First-principles data

With DFT-r2SCAN, we obtain for RbTlBi2S4 (space group R-3m) a highest conduction- or valence-band effective mass m* in any direction of 16.92 m_e. Calculations on PtGeSe (space group P2_13) with r²SCAN+rVV10 yield a highest conduction- or valence-band effective mass m* in any direction of 0.67 m_e. With DFT-r2SCAN, we obtain for Li9Ag3Sb4 (space group P-43m) a highest conduction- or valence-band effective mass m* in any direction of 0.61 m_e. With r²SCAN+rVV10, we obtain for SrSnS2 (space group Pm) a highest conduction- or valence-band effective mass m* in any direction of 1.75 m_e.